Computed values

| Formula | Space group | Case | Method | Remark | Energy of formation [eV] |
|---|---|---|---|---|---|
| Sr4Te3 | R-3m | neutral Te interstitial (Te(i)), in the strontium-rich limit, using a cell of 28 atoms | HSE06 | doubtful: it includes the strain energy of another functional's geometry | -0.20 |